DFT results

Formula & System & Functional & Remark & Result \\
\hline
TMS-functionalized α-cristobalite SiO2(101) with 2.4 O-TMS and 2.4 OH per nm² & surface Si atom (bonded to O and 2 C, and to O of the adsorbate; 1.4 Å below the adsorbate-free surface's top heavy atom) beside reacted benzaldehyde (turned into C8H9O (with CH3 from the slab, on Si)), adsorbate coverage of 0.61 per nm² & r²SCAN ΔSCF on r²SCAN+rVV10 geometries & its lab check passed, but had no case like this; one of several forms of this termination; other products may be lower & Si 2p3/2 binding energy (referenced to the vacuum level of the adsorbate-free surface, calibrated to one measured line) 106.23 eV; ΔBE(Si 2p3/2) vs. the substrate peak -1.61 eV; Si 2p3/2 CLS in the initial-state approximation, relative to the substrate peak -1.36 eV; final-state contribution to the Si 2p3/2 core-level shift relative to the substrate peak -0.25 eV \\
low-density non-crystalline InGaZnO4 (mass density 5.24 g/cm³) & In atom (with a share of the trapped electrons; neighbours O at 2.03, 2.19 and 2.20 Å; nearest metal In at 2.77 Å; 1.98 Å from the defect) at an O vacancy (charge 0; the missing O was bonded to 3 In and 1 Zn; nearest metals In at 1.5 Å, In at 2.0 Å, Zn at 2.8 Å, In at 2.8 Å and In at 3.3 Å) & r2SCAN & such values missed their lab check, which had only other elements; a learned potential made the glass & ¹¹⁵In NMR quadrupolar coupling parameter C_Q -400 MHz; asymmetry parameter η of the electric field gradient tensor 0.16 \\